First-principles data

Boltzmann equation in PET-MAD, on a structure that the potential relaxed and DFT didn't gives RaMg2P2 (space group P-3m1) (temperature: 300, grain: 50) an orientationally averaged lattice thermal conductivity κ_lat with grain-boundary scattering (d = 50 nm, T = 300 K, ML potential, BTE) of 2.66 W/m·K.

Boltzmann equation in PET-MAD, on a structure that the potential relaxed and DFT didn't predicts that LaCuO₂ (space group R3̄m) (temperature: 300, grain: 50) has an orientationally averaged lattice thermal conductivity κ_lat with grain-boundary scattering (d = 50 nm, T = 300 K, ML potential, BTE) of 5.09 W/m·K.

Boltzmann equation in PET-MAD, on a structure that the potential relaxed and DFT didn't gives 2H delafossite CuInO₂ (temperature: 300, grain: 50) an orientationally averaged lattice thermal conductivity κ_lat with grain-boundary scattering (d = 50 nm, T = 300 K, ML potential, BTE) of 7.80 W/m·K.

Boltzmann equation in PET-OMat, on a structure that the potential relaxed and DFT didn't predicts that Ba₂NiMoO₆ (space group Fm3̄m) (temperature: 300, grain: 50) has an orientationally averaged lattice thermal conductivity κ_lat with grain-boundary scattering (d = 50 nm, T = 300 K, ML potential, BTE) of 3.55 W/m·K.